With r2SCAN, we obtain for LiCa2Tl (Fm-3m, no. 225) a density of 4.26 g/cm³, an energy above competing phases of -18 meV/atom, a cohesive energy of 2.32 eV/atom and a states at Fermi level of 0.50 per eV per atom.

Calculations on Li3SCl (P63mc, no. 186) with r2SCAN yield a density of 1.65 g/cm³, an energy above competing phases of 35 meV/atom and a cohesive energy of 3.50 eV/atom.

With HSE06, we obtain for SrV8O20 (P2, no. 3) a density of 3.11 g/cm³.

Calculations on stillwellite-type BaBPO5 with r2SCAN yield a density of 4.18 g/cm³, an energy above competing phases of -24 meV/atom and a cohesive energy of 6.13 eV/atom.

Calculations on AgF4 (P21/c) with PBE yield a density of 3.67 g/cm³, an energy above competing phases of 36 meV/atom, a cohesive energy of 2.22 eV/atom and a states at Fermi level of 0.69 per eV per atom.

Calculations on Ni2VSi (I4/mmm, no. 139) with r2SCAN yield a density of 7.17 g/cm³, a cohesive energy of 5.04 eV/atom and a states at Fermi level of 0.68 per eV per atom.

With r2SCAN+rVV10, we obtain for CaBi2Cl2 (R-3m) a density of 5.36 g/cm³ and a cohesive energy of 3.60 eV/atom.

Calculations on NaMn2O4 (Imma) with r2SCAN yield a density of 4.24 g/cm³ and a cohesive energy of 4.72 eV/atom.

Calculations on AuBF4 (Ccc2, no. 37) with r2SCAN yield a density of 4.70 g/cm³, an energy above competing phases of 62 meV/atom and a cohesive energy of 4.38 eV/atom.

Calculations on Y2Mg6S9 (P-31m) with PBE yield a density of 2.97 g/cm³, an energy above competing phases of 21 meV/atom and a cohesive energy of 4.26 eV/atom.

With r2SCAN, we obtain for LuMnCo4 (P6/mmm, no. 191) a density of 9.25 g/cm³, an energy above competing phases of 35 meV/atom, a cohesive energy of 4.54 eV/atom and a states at Fermi level of 0.63 per eV per atom.

Calculations on CrSi2B2 (Pnnm, no. 58) with PBE yield a density of 4.07 g/cm³, an energy above competing phases of 299 meV/atom, a cohesive energy of 5.11 eV/atom and a states at Fermi level of 0.35 per eV per atom.